First-principles data

Task: estimate the r²SCAN result for Zr₄IrBi₂ in I4/mcm.
Answer: electrons per atom (filled shells, Bi 6p) 3.7 and band centre from the Fermi level (filled shells, Bi 6p) -2.84 eV

Q: What does r²SCAN give for Mg3TiPt2 in Fd-3m?
A: The electrons per atom (filled shells, Ti 3d) is 3.0, the band centre from the Fermi level (filled shells, Ti 3d) is -2.41 eV, the electrons per atom (filled shells, Pt 5d) is 9.2 and the band centre from the Fermi level (filled shells, Pt 5d) is -3.75 eV.

Task: estimate the r²SCAN result for Y₂AuGe in Amm2.
Answer: electrons per atom (filled shells, Y 4d) 2.0, band centre from the Fermi level (filled shells, Y 4d) -2.40 eV, electrons per atom (filled shells, Au 5d) 9.5, band centre from the Fermi level (filled shells, Au 5d) -5.25 eV, electrons per atom (filled shells, Ge 4s) 1.4 and band centre from the Fermi level (filled shells, Ge 4s) -8.56 eV

Task: estimate the r²SCAN result for Sc4Cu3Au2 in C2/m.
Answer: electrons per atom (filled shells, Sc 3d) 1.9, band centre from the Fermi level (filled shells, Sc 3d) -2.12 eV, electrons per atom (filled shells, Cu 3d) 9.7, band centre from the Fermi level (filled shells, Cu 3d) -3.24 eV, electrons per atom (filled shells, Au 5d) 9.6 and band centre from the Fermi level (filled shells, Au 5d) -5.33 eV

Task: estimate the r²SCAN result for Ba₅SrMg₆ in Immm.
Answer: electrons per atom (filled shells, Ba 5p) 6.0 and band centre from the Fermi level (filled shells, Ba 5p) -14.22 eV

Task: estimate the r²SCAN result for Ag₂ZrTeO₆ in R3̄.
Answer: electrons per atom (filled shells, Ag 4d) 9.9, band centre from the valence band top (filled shells, Ag 4d) -1.21 eV, electrons per atom (filled shells, Zr 4d) 1.8, band centre from the valence band top (filled shells, Zr 4d) -4.29 eV, electrons per atom (filled shells, Te 5s) 0.6 and band centre from the valence band top (filled shells, Te 5s) -10.22 eV

Task: estimate the r2SCAN+rVV10 result for C₁₈H₂₄FeN₁₄O₆ in R3̄.
Answer: electrons per atom (filled shells, N 2p) 3.1, band centre from the valence band top (filled shells, N 2p) -6.78 eV, electrons per atom (filled shells, H 1s) 0.6 and band centre from the valence band top (filled shells, H 1s) -8.30 eV

Q: What does r²SCAN give for La₅Ni₂Pd₅ in C2/m?
A: The electrons per atom (filled shells, La 5d) is 2.1, the band centre from the Fermi level (filled shells, La 5d) is -2.32 eV, the electrons per atom (filled shells, La 4f) is 0.2, the band centre from the Fermi level (filled shells, La 4f) is -2.14 eV, the electrons per atom (filled shells, Ni 3d) is 8.9 and the band centre from the Fermi level (filled shells, Ni 3d) is -1.48 eV.

Q: What does r²SCAN give for WFe₄Rh in F4̄3m?
A: The electrons per atom (filled shells, W 5d) is 5.0, the band centre from the Fermi level (filled shells, W 5d) is -2.92 eV, the electrons per atom (filled shells, Fe 3d) is 6.8, the band centre from the Fermi level (filled shells, Fe 3d) is -2.66 eV, the electrons per atom (filled shells, Rh 4d) is 8.3 and the band centre from the Fermi level (filled shells, Rh 4d) is -2.85 eV.

Task: estimate the r2SCAN+rVV10 result for Fr2(OH)Br in P21/m.
Answer: electrons per atom (filled shells, O 2p) 5.2, band centre from the valence band top (filled shells, O 2p) -1.12 eV, electrons per atom (filled shells, H 1s) 0.3, band centre from the valence band top (filled shells, H 1s) -3.86 eV, electrons per atom (filled shells, Br 4p) 5.8 and band centre from the valence band top (filled shells, Br 4p) -1.27 eV

Task: estimate the r²SCAN result for Ba₄InReO₈ in Cmmm.
Answer: electrons per atom (filled shells, Ba 5p) 5.9, band centre from the valence band top (filled shells, Ba 5p) -12.83 eV, electrons per atom (filled shells, In 5s) 0.5, band centre from the valence band top (filled shells, In 5s) -7.04 eV, electrons per atom (filled shells, In 5p) 0.7 and band centre from the valence band top (filled shells, In 5p) -5.07 eV

Q: What does r²SCAN give for Ti₆PtAs₂ in P6̄2m?
A: The electrons per atom (filled shells, As 4p) is 3.9 and the band centre from the Fermi level (filled shells, As 4p) is -4.12 eV.

Task: estimate the r2SCAN+rVV10 result for Pu3Br7F in Cm.
Answer: electrons per atom (filled shells, Pu 6d) 1.2, band centre from the Fermi level (filled shells, Pu 6d) -4.65 eV, electrons per atom (filled shells, Pu 5f) 5.5, band centre from the Fermi level (filled shells, Pu 5f) -1.11 eV, electrons per atom (filled shells, Br 4p) 5.3 and band centre from the Fermi level (filled shells, Br 4p) -4.16 eV

Task: estimate the r2SCAN+rVV10 result for ferroelectric thiourea (CH₄N₂S).
Answer: electrons per atom (filled shells, S 3p) 4.5 and band centre from the valence band top (filled shells, S 3p) -1.52 eV

Q: What does r²SCAN give for Zr3NiIr2Zn3 in P-62m?
A: The electrons per atom (filled shells, Zr 4d) is 3.2, the band centre from the Fermi level (filled shells, Zr 4d) is -2.64 eV, the electrons per atom (filled shells, Ni 3d) is 9.0, the band centre from the Fermi level (filled shells, Ni 3d) is -1.78 eV, the electrons per atom (filled shells, Ir 5d) is 8.1 and the band centre from the Fermi level (filled shells, Ir 5d) is -3.15 eV.

Q: What does r²SCAN give for Na₃MnV₂Se₆ in C2/m?
A: The electrons per atom (filled shells, Mn 3d) is 5.3, the band centre from the Fermi level (filled shells, Mn 3d) is -3.62 eV, the electrons per atom (filled shells, V 3d) is 3.7, the band centre from the Fermi level (filled shells, V 3d) is -1.68 eV, the electrons per atom (filled shells, Se 4p) is 4.9 and the band centre from the Fermi level (filled shells, Se 4p) is -2.97 eV.

Task: estimate the r²SCAN result for ScZr₂Ru₅B₂ in P4/mbm.
Answer: electrons per atom (filled shells, Sc 3d) 1.9, band centre from the Fermi level (filled shells, Sc 3d) -1.77 eV, electrons per atom (filled shells, Zr 4d) 2.8, band centre from the Fermi level (filled shells, Zr 4d) -2.39 eV, electrons per atom (filled shells, Ru 4d) 7.3 and band centre from the Fermi level (filled shells, Ru 4d) -2.34 eV

Q: What does r2SCAN+rVV10 give for CsLiCdBr4 in P21/m?
A: The electrons per atom (filled shells, Cs 5p) is 6.0, the band centre from the valence band top (filled shells, Cs 5p) is -6.80 eV, the electrons per atom (filled shells, Cd 4d) is 10, the band centre from the valence band top (filled shells, Cd 4d) is -7.25 eV, the electrons per atom (filled shells, Br 4p) is 5.7 and the band centre from the valence band top (filled shells, Br 4p) is -1.32 eV.

Task: estimate the r²SCAN result for EuSnF₇ in P2₁/c.
Answer: electrons per atom (filled shells, Eu 5d) 0.9, band centre from the valence band top (filled shells, Eu 5d) -3.23 eV, electrons per atom (filled shells, Eu 4f) 6.1, band centre from the valence band top (filled shells, Eu 4f) -0.55 eV, electrons per atom (filled shells, Sn 5s) 0.5 and band centre from the valence band top (filled shells, Sn 5s) -6.64 eV

Task: estimate the r2SCAN+rVV10 result for AgV₂S₄ in P3m1.
Answer: electrons per atom (filled shells, Ag 4d) 9.8, band centre from the Fermi level (filled shells, Ag 4d) -4.65 eV, electrons per atom (filled shells, V 3d) 3.9, band centre from the Fermi level (filled shells, V 3d) -2.47 eV, electrons per atom (filled shells, S 3p) 4.5 and band centre from the Fermi level (filled shells, S 3p) -3.78 eV

Q: What does r²SCAN give for Cr4Ni15Zn in P4/mmm?
A: The electrons per atom (filled shells, Cr 3d) is 5.1, the band centre from the Fermi level (filled shells, Cr 3d) is -2.47 eV, the electrons per atom (filled shells, Ni 3d) is 8.8, the band centre from the Fermi level (filled shells, Ni 3d) is -2.13 eV, the electrons per atom (filled shells, Zn 3d) is 10 and the band centre from the Fermi level (filled shells, Zn 3d) is -7.33 eV.

Task: estimate the r²SCAN result for YAl₃ in P6₃/mmc.
Answer: electrons per atom (filled shells, Y 4d) 2.6, band centre from the Fermi level (filled shells, Y 4d) -2.39 eV, electrons per atom (filled shells, Al 3p) 2.0 and band centre from the Fermi level (filled shells, Al 3p) -3.25 eV

Q: What does r2SCAN+rVV10 give for Sr₅RhCl₅ in C2/m?
A: The electrons per atom (filled shells, Rh 4d) is 9.1, the band centre from the valence band top (filled shells, Rh 4d) is -2.10 eV, the electrons per atom (filled shells, Cl 3p) is 5.8 and the band centre from the valence band top (filled shells, Cl 3p) is -6.50 eV.

Task: estimate the r²SCAN result for BaPt₃GeSb in Cmcm.
Answer: electrons per atom (filled shells, Ge 4p) 2.9, band centre from the Fermi level (filled shells, Ge 4p) -4.15 eV, electrons per atom (filled shells, Sb 5s) 1.6, band centre from the Fermi level (filled shells, Sb 5s) -10.26 eV, electrons per atom (filled shells, Sb 5p) 3.5 and band centre from the Fermi level (filled shells, Sb 5p) -4.00 eV

Q: What does r²SCAN give for LaNiZn11 in C2/m?
A: The electrons per atom (filled shells, Zn 3d) is 10 and the band centre from the Fermi level (filled shells, Zn 3d) is -7.59 eV.

Task: estimate the r2SCAN+rVV10 result for C₁₄H₁₅BrO in P2₁.
Answer: electrons per atom (filled shells, Br 4p) 5.0 and band centre from the valence band top (filled shells, Br 4p) -2.14 eV

Task: estimate the r²SCAN result for Rh₆Zn₅In in Immm.
Answer: electrons per atom (filled shells, In 5p) 2.4 and band centre from the Fermi level (filled shells, In 5p) -3.74 eV

Task: estimate the r²SCAN result for Nb₅MnRu₆ in Immm.
Answer: electrons per atom (filled shells, Nb 4d) 4.0, band centre from the Fermi level (filled shells, Nb 4d) -3.41 eV, electrons per atom (filled shells, Mn 3d) 5.5, band centre from the Fermi level (filled shells, Mn 3d) -3.15 eV, electrons per atom (filled shells, Ru 4d) 7.3 and band centre from the Fermi level (filled shells, Ru 4d) -3.31 eV

Task: estimate the r2SCAN+rVV10 result for YbSnI₄ in P2/m.
Answer: electrons per atom (filled shells, I 5p) 5.2 and band centre from the valence band top (filled shells, I 5p) -4.26 eV

Task: estimate the r2SCAN+rVV10 result for Rb₃Sc₃PaS₈ in R3̄m.
Answer: electrons per atom (filled shells, Rb 4p) 6.0, band centre from the valence band top (filled shells, Rb 4p) -12.39 eV, electrons per atom (filled shells, Sc 3d) 1.6, electrons per atom (filled shells, Pa 6d) 2.5, electrons per atom (filled shells, Pa 5f) 1.8 and band centre from the valence band top (filled shells, Pa 5f) -1.44 eV

Task: estimate the r²SCAN result for RhPdCuZn in F-43m.
Answer: electrons per atom (filled shells, Zn 3d) 10 and band centre from the Fermi level (filled shells, Zn 3d) -6.79 eV

Task: estimate the r2SCAN+U result for La₂Cu₂O₅ in P4₂/m.
Answer: electrons per atom (filled shells, La 5d) 1.2, band centre from the valence band top (filled shells, La 5d) -3.00 eV, electrons per atom (filled shells, La 4f) 0.2, band centre from the valence band top (filled shells, La 4f) -1.94 eV, electrons per atom (filled shells, Cu 3d) 9.3 and band centre from the valence band top (filled shells, Cu 3d) -3.93 eV